Calculated properties

Formula & Symmetry & Case & Theory & Remark & Result \\
\hline
monoclinic HfO2 & P21/c & F on O's site next to Lu on Hf's site, charge +1, spin 1/2, on the O site with 3 Hf at a mean 2.08 Å, about C1 symmetry, nucleus: O with 3 Hf at 2.06 to 2.17 Å, 2.52 Å from the atom with the most spin & HSE06 hybrid DFT & - & isotropic hyperfine parameter a for ¹⁷O -27.6 MHz; ¹⁷O anisotropic hfi parameter (A∥ − a)/2 -27.7 MHz; C$_{Q}$(¹⁷O) -2.67 MHz; EFG asymmetry parameter η 0.40; integrated spin magnetization in the atom's Voronoi volume 0.167 electrons; net s-electron spin within the atom's projector augmented-wave sphere 0.005 electrons \\
monoclinic ZrO2 & P21/c & Al on Zr's site next to Ga on Zr's site, charge -1, spin 1/2, about C1 symmetry, nucleus: O with 1 Al at 1.94 Å and 1 Zr at 2.23 Å, with the most spin & PBEsol on HSE06 geometries & this charge is never the stable one & isotropic hyperfine parameter a for ¹⁷O -27.0 MHz; ¹⁷O anisotropic hfi parameter (A∥ − a)/2 -96.9 MHz; C$_{Q}$(¹⁷O) -10.4 MHz; integrated spin magnetization in the atom's Voronoi volume 0.649 electrons \\